DFT results

hydroxylated monoclinic ZrO2(-111) surface (4.5 bridging OH/nm²), O atom (bonded to Mo, and to Zr of the surface) of intact adsorbed MoO2Cl2, coverage 0.75 per nm²
functional: PBEsol ΔSCF on r2SCAN+rVV10 geometries
remark: not checked against measurements; a bond of the surface opens
O 1s core-electron binding energy shift (ΔCEBE) relative to O bound to Mo in an isolated MoO2Cl2 molecule: -2.79 eV

diamond cubic Si, v_Si defect, charge +1, spin 1/2, about D2d symmetry, nucleus: Si with 4 Si at 2.35 to 2.37 Å, 5.96 Å from the atom with the most spin, mean of 8 alike
functional: PBEsol on HSE06 geometries
remark: the ground state is unsure; may not be the lowest state of this charge; not fully relaxed; not the lowest state that a search found; rough, as it's sensitive to the k-mesh; the isotropic part lacks core polarization
²⁹Si Fermi contact term: -3.42 MHz
axial component b of the ²⁹Si hyperfine tensor (A∥ = a + 2b): -1.04 MHz

Nb(CH3)* + H* → Nb* + CH4* on the silicon-terminated (10-12) surface of NbSi2
functional: harmonic transition-state theory on rev-vdW-DF2
remark: this method missed its lab check on barriers; the surface itself rearranges; the saddle is only one stage's, and another may be higher; DFT didn't follow the whole path
log10 k_fwd (s⁻¹ per site, unit coverages) at 200 °C: 3.4
log10 k_fwd (s⁻¹ per site, unit coverages) at 300 °C: 4.9
log10 k_fwd (s⁻¹ per site, unit coverages) at 400 °C: 6.0
base-10 logarithm of the per-site reverse rate constant in s⁻¹ at 300 °C and unit coverages: 7.1

MoF6 on the Si-terminated (110) surface of Mo3Si
functional: RPBE//rev-vdW-DF2
remark: the same calculation in rev-vdW-DF2 missed its lab check
ΔE_ads (negative for stable adsorption): -1.26 eV
E_form (ref. Mo(s), HF(g), H2(g)): -2.40 eV

SiMe3(NMe2) adsorbed on bare bixbyite Y2O3(111), coverage 0.52 per nm², intact
functional: r2SCAN+rVV10
minimum N-Y distance between adsorbate N and surface Y: 2.77 angstrom
largest Δr(Si–N) upon adsorption: 0.044 angstrom
largest Δr(C–N) upon adsorption: 0.034 angstrom
largest Δr(Si–C) upon adsorption: -0.013 angstrom

surface step Ru(C2H5)* + H* → Ru* + C2H6* on the Ru(10-11) surface
functional: harmonic transition-state theory on optB88-vdW//rev-vdW-DF2
remark: the same calculation in rev-vdW-DF2 missed its lab check on barriers; the saddle is only one stage's, and another may be higher; DFT didn't follow the whole path
log10 k_fwd (s⁻¹ per site, unit coverages) at 200 °C: 2.3
log10 k_fwd (s⁻¹ per site, unit coverages) at 300 °C: 4.2
log10 k_fwd (s⁻¹ per site, unit coverages) at 400 °C: 5.6
base-10 logarithm of the per-site reverse rate constant in s⁻¹ at 300 °C and unit coverages: 8.8

the gas-phase dissociative electron attachment e⁻ + AuCl(PF3) → Au(PF3) + Cl⁻
functional: B2GP-PLYP-D3(BJ)//ωB97X-D3(BJ)
remark: not checked against measurements
thermochemical threshold E_th(0 K): 1.00 eV

O_i near the a-Al2O3/a-InGa3Zn2O8 interface, 2.9 Å into the amorphous Al2O3 from interface 2, bonded to 2 O at charge +2, bonded to 3 Al at charge -2
functional: r²SCAN
remark: one site in one model; the glass itself may hold the carrier; the same calculation in HSE06 missed its lab check
(+1/0) charge transition level above the VBM of amorphous InGa3Zn2O8: 0.67 eV
(0/-2) charge transition level above the VBM of amorphous InGa3Zn2O8: 1.36 eV

wurtzite AlN co-doped with Zn (16.7% of cation sites) and Si (16.7% of cation sites), (0001) film at -2% biaxial strain, one quasi-random Al32Zn8Si8N48 cell
functional: r2SCAN+rVV10
mean Born effective charge of aluminum at right angles to the c axis: 2.58 e
mean Born dynamical charge of Al along [0001] or [001] (c axis): 2.72 e
mean Born effective charge of zinc at right angles to the c axis: 1.73 e
mean Born dynamical charge of Zn along [0001] or [001] (c axis): 1.89 e
mean Born effective charge of silicon at right angles to the c axis: 3.13 e
mean Born dynamical charge of Si along [0001] or [001] (c axis): 3.23 e

C54 TiSi2 [Fddd], C migration by the interstitial mechanism, path: the lowest for long-range travel along one line
functional: GGA-PBEsol
remark: a rival form or path lies close; it may have changed its form; not checked against measurements
migration energy at -2% biaxial strain in the (001) plane: 1.686 eV

NiSi2 [Fm-3m], off-center H on Ni's site
functional: r²SCAN
remark: not checked against measurements; the real crystal may never be dilute in its defects
defect formation energy relative to the lowest-energy H site at the Ni-rich limit where a native defect becomes spontaneous: 1.81 eV
defect formation energy relative to the lowest-energy H site at the Si-rich limit where a native defect becomes spontaneous: 0.00 eV
formation energy relative to the most stable H site, at the midpoint of the chemical potential range: 0.68 eV

amorphous Ta2O5 network, reaction Ta-O + HF → Ta-F + H-O of one molecule with one Ta-O bond, at one 1.89 Å bond picked for a low product, with the attacked Ta bonded to 6 O, and the leaving O to 2 Ta at an angle of 151° to the bond
functional: rev-vdW-DF2 on r2SCAN+rVV10 geometries
remark: the same calculation in r2SCAN+rVV10 missed its lab check on reaction energies; a learned potential made the glass; other bonds change too; the search is unsure in glasses with a metal; the molecule splits at another bond first; the attacked bond doesn't fully break
reaction energy ΔE referenced to the isolated molecule and the bare glass, negative if favorable: -1.13 eV

an As dangling bond (backed by two Ga) with added Cl near the interface of Al2O3 on As-terminated GaAs(001), 0.7 Å into the GaAs from interface 1, the upper As-terminated (001) face of GaAs against Al2O3
functional: r²SCAN
remark: one site in one model; the site was built around H, so may be tight; a lower structure may be missing; the passivant doesn't stay bonded at the defect; the defect moves or rebonds away from this site; not checked against measurements
energy released on binding a free Cl atom, with the defect in charge state 0 both before and after: 3.95 eV
E_b vs. free Cl atom (E_F = E_V of GaAs, positive when bound): 3.22 eV
BE w.r.t. free Cl atom (positive = bound, midgap E_F in GaAs): 3.64 eV
Cl removal energy referenced to the free atom at E_F = E_v + E_g of GaAs (positive if bound): 3.56 eV

one Li atom on suspended single-layer 1H-WSe2 with a vacancy cluster of one W plus three nearest-neighbour Se atoms, cut from the top face, where it lands from below
functional: r2SCAN+rVV10
Bader effective charge of Li, positive for electron loss: 0.90 e
Hirshfeld spin moment of Li: 0.01 μB
total magnetic moment: 1 μB
shortest Li–Se interatomic distance: 2.53 angstrom
shortest Li–W interatomic distance: 2.95 angstrom

water interstitial (H2O or 2 OH) in amorphous In-Ga-Zn oxide of atomic ratio In:Ga:Zn = 1:4:1, at a site beside a void where it rests at charge 0 as a whole molecule, with O bonded to In at 2.24 Å, Fermi level at the conduction band minimum, against water vapour
functional: DD-PBE0
remark: a learned potential made the glass; not checked against measurements, and a related check on crystals missed; without dispersion; one site in one model
E_f (q = 0): -0.29 eV

RuSi [Pm-3m], Cl_i defect, most stable site, Cl next to 2 Si and 4 Ru, Cl taken from HCl with release of H2
functional: r²SCAN
remark: not checked against measurements; the small cell strains the interstitial, raising its energy
solution energy E_sol excluding zero-point energy: 9.83 eV
heat of solution with zero-point correction: 9.83 eV

gaseous ZrH2F⁺, cation of: fluorodihydridozirconium
functional: ωB97M-V//ωB97X-D3(BJ)
ground-state multiplicity: 1

amorphous In-Ga-Zn oxide (In:Ga:Zn = 5:1:3), O atom (neighbours Ga at 1.82 Å (which has 3 O), In at 2.08 Å (5 O), In at 2.19 Å (6 O); 2.92 Å from the defect) at an O vacancy (charge +1; the missing O was bonded to 1 In, 1 Ga and 1 Zn; nearest metals Ga at 1.6 Å, Zn at 1.7 Å, In at 2.3 Å, Zn at 3.4 Å and In at 3.5 Å)
functional: r²SCAN
remark: not checked against measurements; a learned potential made the glass; it may ionize in a larger cell; this form is never the stable one in HSE06
isotropic ¹⁷O hyperfine constant a_iso: -54.2 MHz
principal ¹⁷O hyperfine coupling constant of smallest magnitude: -42.1 MHz
principal ¹⁷O HFCC (middle in magnitude): -42.5 MHz
principal ¹⁷O HFCC (largest in magnitude): -77.9 MHz

wet-etch step in which liquid water breaks the Si-C bond of Si(OH)3-CH(SiH3)2 (cluster model for SiC or SiCO), 3 further explicit waters, in pure water, associative path
functional: ωB97M-V/SMD//B3LYP-D4
remark: this method missed its lab check; in ωB97M-V/SMD it lies below a neighboring minimum, so is no barrier from that side
relative Gibbs free energy of TS1 (Si-O bond forming and 2 H transfers, 25 °C, separated reactants set to zero): 99.0 kJ mol⁻¹

the transition state of the gas-phase protolysis Zn(CH3)2 + HI → Zn(CH3)I + CH4, singlet path
functional: ωB97X-D3(BJ)
modulus of the imaginary frequency ω‡: 818 1/cm
r(Zn–H) for the extra bond linking the two reactants: 1.89 angstrom
Mayer bond index of the additional Zn–H bond joining the two reactants: 0.13
net Hirshfeld charge on the first reactant moiety: 0.12 e

a 3-atom Au cluster on bare TiN(111), ending in Ti, lowest form found, unreacted with the surface
functional: r2SCAN+rVV10
remark: this method missed its lab check; the program warned about an electronic state; the slab's magnetism may be an artefact
energy gain per atom on clustering of isolated adatoms (positive if clustering is favorable): 0.09 eV
energy required to detach a single atom from the cluster onto the bare surface as an isolated adatom: 0.16 eV
energy per metal atom referenced to the bulk phase of the metal: -0.81 eV
E_bind per atom, free-atom reference (positive = stable): 4.63 eV

dipolar dissociation (DD) channel e⁻ + CHFI2 → I⁻ + [CHFI]⁺ + e⁻ (gas phase)
functional: CCSD(T)//ωB97X-D3(BJ)
remark: not checked against measurements
thermochemical threshold E_th(0 K): 7.18 eV

the Σ33 (441)[1-10] symmetric tilt grain boundary in fcc Ag
functional: r²SCAN
remark: not checked against measurements
ideal work of cleavage of the bulk crystal on the GB planes: 2.11 J m⁻²

Yb-doped antipolar orthorhombic Pbca Hf0.5Zr0.5O2 with 6.25% Yb on the cation sites and 1.56% charge-compensating O vacancies on the O sites, stress-free, one quasi-random Hf15Zr15Yb2O63 cell
functional: r2SCAN+rVV10
remark: not checked against measurements
smallest of the three pseudocubic lattice parameters: 5.025 angstrom
intermediate pseudocubic lattice parameter: 5.090 angstrom
length of the longest pseudocubic cell edge: 5.248 angstrom